Within r²SCAN with HSE06 band edges, a magnesium interstitial in cubic Zn₄SeS₃ (P4̄3m, #215) (an ordered alloy, in the growth that favours it most, with chemical potentials relative to the elements of -1.39 eV for Mg) (remark: a lower state may be missing; the guest may have taken a host atom's site; not checked against measurements) is found to have an E_form at the VBM (q = 0) of 3.78 eV. Within hybrid DFT (HSE06), barium incorporated on the aluminum sublattice in monoclinic Al₇BN₈ (Cm, #8) (an ordered alloy, on the 4b site with 4 N neighbours at a mean 1.90 Å, with the pure elements as reservoirs) (remark: not checked against measurements) is found to have an E_form at the VBM (q = +2) of 3.95 eV. Within r²SCAN with HSE06 band edges, beryllium incorporated on the aluminum sublattice in cubic Al₈SbAs₇ (F4̄3m, #216) (an ordered alloy, on the 16e site with 3 As + 1 Sb neighbours at a mean 2.49 Å, in the growth that favours it most, with chemical potentials relative to the elements of 0 eV for Be and -0.53 eV for Al) (remark: not checked against measurements) is found to have an E_form at the VBM (q = -1) of 1.19 eV and an energy of defect formation with the Fermi level at the gap centre of 0.37 eV. Within hybrid DFT (HSE06), interstitial C in HfZrO4 (P-1) (an ordered alloy, with the pure elements as reservoirs) (remark: a lower state may be missing; not checked against measurements) is found to have an E_form at the VBM (q = -2) of 13.10 eV. Arsenic incorporated on the tellurium sublattice in rhombohedral Bi₃SbTe₆ (R3̄m, #166) (an ordered alloy, on the 6c site with 3 Bi neighbours at a mean 3.07 Å, in the growth that favours it most, with chemical potentials relative to the elements of 0 eV for As and -0.2 eV for Te) was studied in r²SCAN+rVV10 with HSE06 band edges + a hydrogenic model with r²SCAN's band mass (remark: not checked against measurements), where its E_form at the VBM (q = 0) equals 0.84 eV. Within r²SCAN with HSE06 band edges, a palladium interstitial in ZnSe (in the growth that favours it most, with chemical potentials relative to the elements of -0.17 eV for Pd) (remark: a lower state may be missing; not checked against measurements) is found to have an E_form at the VBM (q = +2) of 0.95 eV, an E_form at the VBM (q = +1) of 0.96 eV, an E_form at the VBM (q = 0) of 1.76 eV and an energy of defect formation with the Fermi level at the gap centre of 1.76 eV. Within hybrid DFT (HSE06), bismuth incorporated on the silicon sublattice in zircon-type HfSiO₄ (with the pure elements as reservoirs) (remark: not checked against measurements) is found to have an E_form at the VBM (q = -4) of 32.72 eV. Within r²SCAN with HSE06 band edges, phosphorus incorporated on the zinc sublattice in cubic MgZn₇Se₈ (F4̄3m, #216) (an ordered alloy, on the 24g site with 4 Se neighbours at a mean 2.46 Å, in the growth that favours it most, with chemical potentials relative to the elements of 0 eV for P and -1.35 eV for Zn) (remark: not checked against measurements) is found to have an E_form at the VBM (q = +2) of 0.61 eV, an E_form at the VBM (q = +1) of 0.99 eV, an E_form at the VBM (q = 0) of 2.59 eV, an E_form at the VBM (q = -1) of 4.62 eV and an energy of defect formation with the Fermi level at the gap centre of 2.24 eV. Within r²SCAN+rVV10 with HSE06 band edges + a hydrogenic model with r²SCAN's band mass, a gold interstitial in monoclinic BiSbTe₃ (P2/m, #10) (an ordered alloy, with chemical potentials relative to the elements of 0 eV for Au) (remark: an unsure finite-size correction; a lower state may be missing; not checked against measurements) is found to have an E_form at the VBM (q = 0) of 1.12 eV. A cobalt interstitial in B-Nb₂O₅ (C2/c, #15) (in the growth that favours it most, with chemical potentials relative to the elements of 0 eV for Co) was studied in r²SCAN with HSE06 band edges (remark: a lower state may be missing; an unsure finite-size correction; not checked against measurements), where its E_form at the VBM (q = +7) equals -10.46 eV and its E_form at the VBM (q = +5) equals -9.75 eV. Ag on Ga's site in GaAl7N8 (Cm) (an ordered alloy, in the growth that favours it most, with chemical potentials relative to the elements of 0 eV for Ag and -0.27 eV for Ga) was studied in r²SCAN with HSE06 band edges (remark: not converged with the cell's size; not checked against measurements), where its E_form at the VBM (q = -2) equals 10.76 eV. Tungsten incorporated on the aluminum sublattice in luzonite-type Ga₃AlAs₄ (an ordered alloy, in the growth that favours it most, with chemical potentials relative to the elements of 0 eV for W and -1.09 eV for Al) was studied in r²SCAN with HSE06 band edges (remark: not checked against measurements), where its E_form at the VBM (q = +3) equals 2.61 eV, its E_form at the VBM (q = +1) equals 1.79 eV, its E_form at the VBM (q = 0) equals 2.81 eV, its E_form at the VBM (q = -1) equals 4.17 eV, its E_form at the VBM (q = -2) equals 6.32 eV and its energy of defect formation with the Fermi level at the gap centre equals 2.63 eV.